Simulation summary

crystal & space group & method & volume [Å³ per atom] \\
\hline
Pb2Si3 & #166 & DFT (r2SCAN) & 27.7 \\
RuTiZrN3 & #149 & hybrid DFT (HSE06) & 10.4 \\
ordered La2GaAl2Sn0.5Ge0.5 & #44 & MACE-MPA-0 (machine-learned potential) & 24.9 \\
RuMoVTiN2 & #5 & hybrid DFT (HSE06) & 11.1 \\
In2RhY & #63 & DFT-PBEsol & 21.1 \\
GaLiNa2I4 & #139 & PET-OMat-S (machine-learned potential) & 33.7 \\
TiWSi & P4/nmm & DFT (r2SCAN) & 15.6 \\
Sr2CaCo3Si6 & C2/m & DFT-PBEsol & 17.7 \\
ordered BiSBr0.5Cl0.5 & #25 & r2SCAN+D4+SOC & 29.5 \\
ordered HgS0.5Se0.5 & #160 & PET-MAD-S 1.6 (machine-learned potential) & 27.9 \\
ordered In0.25Ga0.75As0.5Sb0.5 & #6 & DFT (r2SCAN) & 27.1 \\
ZrAgNi4 & F-43m & vdW-DF3-opt2 & 13.0 \\
CuPtMg2 & #225 & DFT-PBEsol & 15.2 \\
HfBaAs2O8 & #147 & hybrid DFT (HSE06) & 15.9 \\
ordered In0.5Al0.5P0.25Sb0.75 & #25 & DFT (LDA) & 28.5 \\
Ba2AlVO6 & Fm-3m & N12 & 11.6 \\